When Ge1 Ni1 Pd2 Pt1 Si3 (Pm) is calculated with GGA-PBEsol, the formation energy is -0.59 eV per atom.

We ran GGA-PBE on a (001) slab of rock-salt magnesium selenide (Fm-3m) (13.6 Å film) and found that its electron affinity is 3.45 eV.

When a 2D sheet of Hf2 S2 Se4 Zr1 (Cm) (1 layer) is calculated with PBE0@PBE, the ionization energy is 6.45 eV.

We ran DFT-LDA on Ge substituting for Al (12-fold site) in La3Al11 (C2/m) (1 in 22) and found that its density of states within about 0.4 eV of the Fermi level is 0.385 states/eV per atom.

When a neutral O vacancy (next to 1 Al and 3 Mg) in MgInAlO4 (R3m) (28-atom cell) is calculated with GGA-PBE, the mean outward shift of the defect site's first shell of neighbours is -0.013 Å and the largest shift of a host atom is 0.071 Å.

When Ge6 Pb1 Si5 (P3m1) is calculated with AM05, the density of states within about 0.4 eV of the Fermi level is 0.138 states/eV per atom.

When K3 Na1 O6 Te2 (P-3) is calculated with SevenNet-l3i5 (machine-learned potential), the volume is 19.3 Å³ per atom.

When a (100) slab of eta2-AlCu (C2/m) (6.0 Å film) is calculated with r²SCAN (remark: doubtful: it includes the strain energy of another functional's geometry), the surface energy is 1.51 J/m².

When a neutral Ta vacancy in Ta2Si (I4/mcm) (24-atom cell) is calculated with GGA-PBE, the density of states within about 0.4 eV of the Fermi level is 0.586 states/eV per atom.

When In replacing Zn in Ni2 O4 Zn1 (I4<sub>1</sub>/a) (1 in 4) is calculated with r²SCAN, the density of states within about 0.4 eV of the Fermi level is 0.430 states/eV per atom, the spin polarisation near the Fermi level is 99.82 %, the net spin moment of the cell is 9.002 μB and the largest spin moment on one atom is 1.111 μB.

When Sb replacing Se (next to 2 Hf and 1 Pt) in Hf1 Pt1 S2 Se2 (Pm) (1 in 8) is calculated with vdW-DF-C09 (remark: doubtful: it includes the strain energy of another functional's geometry), the substitution energy is 1.43 eV.

We ran GGA-PBE on C2 Ge5 Si1 (P3m1) (remark: doubtful: it includes the strain energy of another functional's geometry) and found that its formation energy is 0.52 eV per atom.

When a 2D sheet of Br2 Cl2 Mn1 Ni1 (C2/m) (1 layer) is calculated with rVV10, the ionization energy is 5.94 eV.

When P replacing Te (3-fold site) in S2 Sb2 Sn1 Te2 (R3m) (1 in 8) is calculated with optB88-vdW (remark: doubtful: it includes the strain energy of another functional's geometry), the substitution energy is 0.52 eV.

We ran GGA-PBEsol on Cs1 La1 S2 (R-3m) and found that its bulk modulus is 40 GPa.

When Nb4C3N (P-6m2) is calculated with MACE-MPA-0 (machine-learned potential), the shear modulus (Hill average) is 90.40 GPa, the Young's modulus (Hill average) is 247.8 GPa, the elastic constant C11 is 476.0 GPa, the elastic constant C12 is 250.1 GPa, the elastic constant C13 is 208.3 GPa and the elastic constant C33 is 594.3 GPa.